{"compound": "ScRbGeBr6", "space_group": "No. 149", "method": "vdW-DF-cx", "formation energy [eV/atom]": -1.74}
{"compound": "Cu2SrP", "space_group": "No. 119", "method": "r2SCAN meta-GGA", "V/N [Å³ per atom]": 19.7}
{"compound": "In4CdP4S", "space_group": "No. 160", "method": "DFT (PBEsol)", "formation energy [eV/atom]": -0.29}
{"compound": "Rh4ZrHf", "space_group": "No. 216", "method": "r2SCAN meta-GGA", "remark": "without LO-TO splitting", "highest-frequency Γ mode without LO–TO splitting [cm⁻¹]": 312}
{"compound": "Ni2MoTi3", "space_group": "No. 123", "method": "WC", "N(E) within ~0.2 eV of E_F [states/eV per atom]": 1.165}
{"compound": "skutterudite IrSb3", "system": "-2.4% biaxial strain in the (111) plane, other dimensions held", "method": "optB88-vdW", "calculated minimum direct energy gap [eV]": 0.190}
{"compound": "SiSn", "space_group": "P63mc", "system": "-1% biaxial strain in the (0001) plane", "method": "r2SCAN meta-GGA", "V/N [Å³ per atom]": 26.8}
{"compound": "Cu2MgCa3", "space_group": "No. 123", "system": "-1% biaxial strain in the (100) plane", "method": "HSE06 hybrid DFT", "calculated band gap [eV]": 0.00}